First-principles data

| crystal | space group | system | functional | third- to second-order force ratio F3/F2 in percent at classical thermal displacements | percentage share of four-phonon interactions in the scattering of heat-conducting phonons | percentage contribution of tunneling to thermal conductivity |
|---|---|---|---|---|---|---|
| BTe | #166 | temp. 600 K | r²SCAN+rVV10 | 20 | 11 | 0.00 |
| NiAs-type scandium monotelluride | - | temp. 300 K | r²SCAN+rVV10 | 19 | 9 | 1 |